Calculated properties

compound & space group & system & functional & remark & result \\
\hline
CH$_3$-terminated amorphous SiO$_2$ (4.1 Si-CH$_3$ nm⁻²) & - & surface Si atom (bonded to 4 O; 3.1 Å below the adsorbate-free surface's top heavy atom) beside reacted Hf(OiPr)4 (split into C9H21HfO3 (on O) and C3H7O (on Si)), at a coverage of 0.34/nm² & r2SCAN on r2SCAN+rVV10 geometries & one small patch, and a learned potential made the glass; other products may be lower & ground-state q$_{Bader}$(Si) 3.23 e; Bader charge of Si with the core hole (hole charge included) 3.51 e \\
uncovered (110) face of tungsten & - & Si atom (bonded to 4 Cl) of intact adsorbed SiCl4, at a coverage of 0.88/nm² & r2SCAN on r2SCAN+rVV10 geometries & at best metastable, as a reacted form is lower & ground-state q$_{Bader}$(Si) 2.85 e; Bader charge of Si with the core hole (hole charge included) 1.83 e; Bader electron gain ΔN of the adsorbate in response to core ionization (overestimates the transferred charge) 1.01 \\
a-Si$_3$N$_4$ with 4.3 NH$_2$/nm² and 4.3 NH/nm² & - & Si atom (in a molecule with no bond to the surface; bonded to N and 3 C; one of 2 alike) of intact adsorbed SiMe3(NHSiMe3), at a coverage of 0.86/nm² & r2SCAN on r2SCAN+rVV10 geometries & one small patch, and a learned potential made the glass; the surface is metastable, as it has a lower form & ground-state q$_{Bader}$(Si) 2.87 e; Bader charge of Si with the core hole (hole charge included) 2.14 e; Bader electron gain ΔN of the adsorbate in response to core ionization (overestimates the transferred charge) 0.07 \\
amorphous HfO$_2$ surface with OH at an areal density of 6.7 nm⁻² & - & Si atom (in C2H6ClSi; bonded to 2 C and Cl, and to O of the surface) of reacted SiMe2Cl2 (split into C2H6ClSi (on O) and Cl (on Hf)), at a coverage of 0.84/nm² & r2SCAN on r2SCAN+rVV10 geometries & one small patch, and a learned potential made the glass; other products may be lower & ground-state q$_{Bader}$(Si) 2.91 e; Bader charge of Si with the core hole (hole charge included) 2.29 e; Bader electron gain ΔN of the adsorbate in response to core ionization (overestimates the transferred charge) 0.25 \\
pristine CoSi$_2$(111) terminated by a complete Si–Co–Si triple layer & - & surface Si atom (bonded to 3 Co and 3 Si, and to W of the adsorbate; level with the adsorbate-free surface's top heavy atom) beside reacted WCl6 (split into Cl5W (on Co and Si) and Cl (on Si)), at a coverage of 0.91/nm² & r2SCAN on r2SCAN+rVV10 geometries & other products may be lower & ground-state q$_{Bader}$(Si) 0.55 e; Bader charge of Si with the core hole (hole charge included) -0.35 e \\
adsorbate-free Si(111) (2×2) surface with adatoms and rest atoms & - & surface Si atom (bonded to 3 Si, and to C of the adsorbate; 0.2 Å above the adsorbate-free surface's top heavy atom) beside intact adsorbed aniline, at a coverage of 0.65/nm² & r2SCAN on r2SCAN+rVV10 geometries & the real surface's full reconstruction is left out & ground-state q$_{Bader}$(Si) 0.62 e; Bader charge of Si with the core hole (hole charge included) -0.46 e \\
bare Co(0001) & - & Si atom (in SiH; bonded to H, and to 3 Co of the surface) of the adsorbed product of the step SiH2* → SiH* + H* (earlier: SiH4 dissociates at its bond to H, then the fragment gives H to the face), coverage 1.19 per nm² & r2SCAN on r2SCAN+rVV10 geometries & the product may have lower forms & ground-state q$_{Bader}$(Si) 1.05 e; Bader charge of Si with the core hole (hole charge included) 0.04 e; Bader electron gain ΔN of the adsorbate in response to core ionization (overestimates the transferred charge) 1.67 \\
hydrogen-passivated Si$_{0.5}$Ge$_{0.5}$(100)-2×1 surface (one H on each dimer atom) & - & surface Si atom (bonded to H, Si and Ge, and to O of the adsorbate; level with the adsorbate-free surface's top heavy atom) beside reacted tBuOH (split into C4H9O (on Si) and H (on Ge)), at a coverage of 0.82/nm² & r2SCAN on r2SCAN+rVV10 geometries & one random arrangement of the alloy; other products may be lower & ground-state q$_{Bader}$(Si) 1.63 e; Bader charge of Si with the core hole (hole charge included) 0.76 e \\
4H-silicon carbide & P6$_3$mc, #186 & S substitutional on C next to a Mg substitutional on Si, 4H, Q = 0, Si–C bonds of 1.88–1.89 Å (4 bonds) at the Si site and 1.89 Å (4 bonds) at the C site & r2SCAN & - & Bader charge of one Si atom 4.4 Å from the defect center 2.73 e \\
Ru(0001), with a full layer of H in fcc hollows & - & Si atom (bonded to H and 2 Cl, and to 3 Ru of the surface) of intact adsorbed SiCl2, coverage 0.99 per nm² & r2SCAN on r2SCAN+rVV10 geometries & a bond of the surface opens & ground-state q$_{Bader}$(Si) 2.04 e; Bader charge of Si with the core hole (hole charge included) 1.12 e; Bader electron gain ΔN of the adsorbate in response to core ionization (overestimates the transferred charge) 1.18 \\